Calculated properties

gaseous OF2, name: oxygen difluoride / ωB97M-V//ωB97X-D3(BJ) / O 2p character of the excess-electron orbital in the highly stretched anion: 85 % / F 2p character of the excess-electron orbital in the highly stretched anion: 14 % / root-mean-square radius of the extra electron's orbital in the much stretched anion: 1.0 Å
bare Ir(111), O atom (in C4CrO4; bonded to C; O-C 1.17 Å) of reacted Cr(CO)6 (split into C4CrO4 (on Ir) and 2 × CO (on Ir)), coverage 0.98 per nm² / RPBE ΔSCF on r2SCAN+rVV10 geometries (remark: not checked against measurements; other products may be lower) / O 1s BE shift (after adding the work function of the surface without adsorbates, reference: O attached to C in Cr(CO)$_{6}$ vapor): -3.57 eV